Computed values

Compound; Space group; Case; Method; Remark; Result
Zr2WO4(PO4)2; Pbcn; chlorine at the oxygen position, 8d site (0.15, 0.04, 0.93); r²SCAN with HSE06 band edges; -; "number of unpaired electrons (q = +1) 0.00; number of unpaired electrons (q = 0) 1; number of unpaired electrons (q = -1) 0.00"
AgAlGe2O6; C2/c; magnesium at the aluminum position; r²SCAN with HSE06 band edges; further charges may be stable; "number of unpaired electrons (q = 0) 1; number of unpaired electrons (q = -1) 0.00"
AlSiP3; Pnma; aluminum-site vacancy; r²SCAN with HSE06 band edges; further charges may be stable; "number of unpaired electrons (q = -1) 0.00; number of unpaired electrons (q = -2) 1; number of unpaired electrons (q = -3) 0.00"
Na3SiSe4; P21/c; phosphorus at the selenium position, crystallographic site 4e, x/a = 0.48, y/b = 0.15, z/c = 0.22; r²SCAN+rVV10 with HSE06 band edges; -; "number of unpaired electrons (q = +1) 0.00; number of unpaired electrons (q = 0) 1; number of unpaired electrons (q = -1) 0.00"
Ca2VO4Cl; Pbcm; nitrogen at the oxygen position, crystallographic site 8e, x/a = 0.46, y/b = 0.23, z/c = 0.62; r²SCAN with HSE06 band edges; -; "number of unpaired electrons (q = +3) 0.00; number of unpaired electrons (q = +2) 1; number of unpaired electrons (q = +1) 0.00; number of unpaired electrons (q = 0) 1; number of unpaired electrons (q = -1) 0.00"
NbS3; P21/c; P on S's site, site 4e at 0.13 0.07 0.92; r²SCAN+rVV10 with HSE06 band edges; -; "number of unpaired electrons (q = +1) 0.00; number of unpaired electrons (q = 0) 1; number of unpaired electrons (q = -1) 0.00"
diamond-cubic Ge; Fd-3m; Se on Ge's site; r²SCAN with HSE06 band edges; further charges may be stable; "number of unpaired electrons (q = +2) 0.00; number of unpaired electrons (q = +1) 1; number of unpaired electrons (q = 0) 0.00"
Y3AlO6; Cmc21; Si on Al's site; r²SCAN with HSE06 band edges; -; "number of unpaired electrons (q = +1) 0.00; number of unpaired electrons (q = 0) 1; number of unpaired electrons (q = -1) 0.00"
double perovskite Sr2SmSbO6; -; nitrogen at the oxygen position, crystallographic site 4e, x/a = 0.27, y/b = 0.69, z/c = 0.04; r²SCAN with HSE06 band edges; -; "number of unpaired electrons (q = +3) 0.00; number of unpaired electrons (q = +2) 1; number of unpaired electrons (q = +1) 2; number of unpaired electrons (q = 0) 1; number of unpaired electrons (q = -1) 0.00"
YWN3; P21/m; W on N's site, site 2e at 0.07 0.25 0.65; r²SCAN with HSE06 band edges; further charges may be stable; "number of unpaired electrons (q = +2) 1; number of unpaired electrons (q = +1) 0.00"
Sr2AlNbO6; Fm-3m; Li on Sr's site; r²SCAN with HSE06 band edges; -; "number of unpaired electrons (q = +1) 0.00; number of unpaired electrons (q = 0) 1; number of unpaired electrons (q = -1) 0.00"
Al4C2SeS; I-4; aluminum-site vacancy; r²SCAN with HSE06 band edges; -; "number of unpaired electrons (q = +3) 0.00; number of unpaired electrons (q = +2) 1; number of unpaired electrons (q = +1) 0.00; number of unpaired electrons (q = -1) 2"